First-principles data

r²SCAN predicts that interstitial Cu at the Se core of the 30° Shockley partial in ZnSe (F-43m) (Burgers vector 1/6⟨112⟩, line along ⟨110⟩, glide plane (111), lowest core structure found, one defect per 16.0 Å of line) has a Cu nearest-neighbour distance at the dislocation core (q = +1) of 2.25 Å, a Löwdin atomic charge of Cu at the dislocation core (defect charge state +1) of 0.46 e, a distance from the dislocation core center to the most stable site, q = +1 of 1.5 Å and an excess Voronoi volume of its most stable site in the clean dislocation core, for charge state +1 of 0.5 %.